At the r²SCAN level, BaSr2Hf3O9 [P4/mmm, tetragonal] shows a lattice constant a of 4.138 Å and a lattice constant c of 12.41 Å.
At the r²SCAN level, the point defect Nb_Hf in Hf3Zn3N [Fd-3m, cubic] (1/12 substitution) shows a lattice constant a of 11.92 Å, a mean distance from the doped site to its 2 nearest neighbours of 2.205 Å and a change in volume per atom of -0.509 %.